According to DFT (PBEsol), BiMgBaCl (space group P4/nmm) (at 1 gigapascals) has a lattice constant a of 5.569 Å, a lattice constant c of 8.809 Å, a density of 4.936 g/cm³, a mean distance to the nearest neighbour of 2.706 Å, a shortest distance from Ba to its first shell of neighbours of 3.030 Å and a longest distance from Ba to its first shell of neighbours of 3.611 Å.
At the DFT (PBE) level, rutile CrO2 shows a density of states within about 0.2 eV of the Fermi level of 0.210 states/eV per atom, a spin polarisation near the Fermi level of 100 % and a largest spin moment on one atom of 2.248 μB.
Experimentally, Sc (P63/mmc) has a density of 2.99 g/cm³ (hexagonal, 298 K) and a = 3.31 Å (hexagonal). According to DFT (PBE), hcp Sc has a density of 3.029 g/cm³, a mean distance to the nearest neighbour of 3.215 Å, a lattice constant a of 3.321 Å, a lattice constant c of 5.162 Å and a mean distance from the Sc site to its 12 nearest neighbours of 3.268 Å.
At the GW (G0W0 from PBE) level, HfSnO4 (space group Cmmm) shows a theoretical band gap of 4.0 eV.